Simulation summary

## Ti2CN (R-3m), (11-20) surface, 7.5 Å film
LDA results
work function φ: 3.94 eV

## C54-TiSi2 (001), 4.3 Å slab
PBEsol results
work function φ: 4.02 eV
experiment: TiSi2 (Fddd): work function 4 eV

## zirconium hafnium nitride ZrHfN2 (P4/mmm, tetragonal), (110) facet, 9.0 Å slab
PBE results
work function φ: 2.12 eV

## Ge3C (11-20) (P-6m2, hexagonal), 3.6 Å slab
r²SCAN results
work function φ: 4.48 eV

## NiAg2Al3 (P4/mmm), (110) surface, 6.3 Å film
PBE results
work function φ: 4.52 eV

## titanium nickel germanide TiNiGe (Pnma, orthorhombic), (001) facet, 14.1 Å slab
PBEsol results
work function φ: 3.92 eV

## tantalum germanide TaGe2, thin film exposing the (0001) face, roughly 9 Å in thickness, outermost Ge sites occupied by Si
PBE results
work function φ: 4.34 eV

## Nb-Pt-Al compound NbPt2Al3 (Pmc2_1, orthorhombic), (110) facet, 3.7 Å slab
PBEsol results
work function φ: 4.21 eV